First-principles data

According to DFT-PBEsol, Mo<sub>5</sub>Ti<sub>3</sub> in #12 has a Debye temperature from elastic constants of 366.2 K.

According to PBEsol+D3, BaSrPo2 in P4/mmm has a Debye temperature from elastic constants of 165.4 K.

According to DFT (r2SCAN), AgScSr<sub>2</sub>Te<sub>4</sub> in #10 has a Debye temperature from elastic constants of 203.8 K.

At the DFT-PBEsol level, Ta3Mo8 in C2/m shows a Debye temperature from elastic constants of 404.5 K.

At the DFT-PBEsol level, Bi2S2Se in Immm shows a Debye temperature from elastic constants of 154.9 K.

At the DFT-PBEsol level, SnAgCl<sub>3</sub> in #148 shows a Debye temperature from elastic constants of 109.0 K.

According to DFT (r2SCAN), Lu<sub>4</sub>Te<sub>2</sub>SeS in #10 has a Debye temperature from elastic constants of 224.4 K.

At the DFT-PBEsol level, TaHf<sub>3</sub>SiGe in #39 shows a Debye temperature from elastic constants of 372.3 K.